Computed values

rev-vdW-DF2//r²SCAN+rVV10 run on amorphous SiO2 with 4.1×10¹⁴ OH/cm², reaction O-H* + SiH(NMe2)3 → O-SiH(NMe2)2* + HNMe2 (first ligand exchange), surface supercell of 1.45 nm² (remark: r2SCAN+rVV10 missed its lab check on barriers; a higher saddle may lie on the way; a lower path may exist; one patch of a glass that a learned potential made; the saddle covers only a later part of the step) finished: ΔE‡ (from the adsorbed state) = 0.64 eV, TS energy vs. separated reactants = -0.55 eV, Ea,rev (from adsorbed products) = 0.58 eV, ΔE‡_overall, largest rise from any state to a subsequent one, desorption step included = 0.64 eV
r²SCAN+rVV10 run on H-terminated Si(100)-(2×1) with one H per dimer atom, reaction Si-H* + AlMe2(OiPr) → Si-Me* + AlHMe(OiPr) (ligand's swap with surface hydrogen), simulation cell of area 1.18 nm² (remark: not checked against measurements) finished: intrinsic activation energy (adsorbed state to transition state) = 1.02 eV, energy of the transition state with respect to the infinitely separated reactants = 0.47 eV, activation barrier for the reverse reaction, starting from the adsorbed products = 0.81 eV, effective activation barrier E_eff (maximum height of any state above any preceding state, desorption included) = 1.02 eV
HSE06-D3(BJ)//r²SCAN+rVV10 with a ωB97M-V cluster correction run on H-saturated Si(001)-(2×1) surface, reaction GeCl2(g) + H* → GeHCl2* (insertion in a surface bond) at a surface Ge atom next to Ge, simulation cell of area 2.36 nm² (remark: not checked against measurements) finished: intrinsic activation energy (adsorbed state to transition state) = 1.29 eV, energy of the transition state with respect to the infinitely separated reactants = 0.68 eV, reverse activation energy = 1.77 eV, effective barrier (largest climb from any state to a later one along the reaction path) = 1.29 eV
RPBE//r²SCAN+rVV10 run on Ge(001)-(2×1)-H surface, reaction SiH4(g) + H* → SiH3* + H2(g) (exchange with a surface group; the molecule's Si atom gives one of its own H atoms to the leaving group, and takes the surface's) at a surface Ge atom, surface supercell of 2.56 nm² (remark: not checked against measurements) finished: ΔE‡ (from the adsorbed state) = 2.21 eV, TS energy vs. separated reactants = 2.38 eV, Ea,rev (from adsorbed products) = 2.42 eV, ΔE‡_overall, largest rise from any state to a subsequent one, desorption step included = 2.38 eV
r²SCAN+rVV10 run on β-Si3N4(0001) with 6.0 NH2 and 6.0 NH per nm², reaction N-SiH2(NEt2)* + NH2 → N-SiH(NEt2)* + NH3 (hydrogen abstraction by a radical; following N-H* + SiH2(NEt2)2 → N-SiH2(NEt2)* + HNEt2; the grafted Si is bonded to one NH of the surface), 1.50 nm² cell (remark: not checked against measurements) finished: intrinsic activation energy (adsorbed state to transition state) = 0.02 eV, energy of the transition state with respect to the infinitely separated reactants = -0.24 eV, activation barrier for the reverse reaction, starting from the adsorbed products = 0.93 eV, effective activation barrier E_eff (maximum height of any state above any preceding state, desorption included) = 0.33 eV
RPBE//r²SCAN+rVV10 run on clean TiN(100), reaction acetone → C3H5O* + H* (by C-H scission, on the surface's metal atoms), supercell area of 1.16 nm² (remark: r2SCAN+rVV10 missed its lab check on barriers) finished: barrier height measured from the adsorbed state = 0.92 eV, apparent activation energy relative to the separated reactants = 0.93 eV
RPBE//r²SCAN+rVV10 run on 4H-SiC(000-1) with all other sites capped by H, reaction C2H4(g) → C2H4* (addition to dangling bonds; one C atom bonds to the bare site) at a bare C atom, co-adsorbed H on an adjacent C, slab supercell with 0.98 nm² surface area per side (remark: r2SCAN+rVV10 missed its lab check on barriers) finished: ΔE‡ (from the adsorbed state) = 0.34 eV, TS energy vs. separated reactants = 0.49 eV, reverse activation energy = 0.59 eV, overall reaction barrier, maximum energy rise from any state to a subsequent state = 0.49 eV
rev-vdW-DF2//r²SCAN+rVV10 run on bare α-Al2O3(0001), reaction NH3 → NH2* + H* (dissociative adsorption), 1.37 nm² cell (remark: r2SCAN+rVV10 missed its lab check on barriers) finished: ΔE‡ (from the adsorbed state) = 0.86 eV, TS energy vs. separated reactants = -0.81 eV, reverse activation energy = 0.02 eV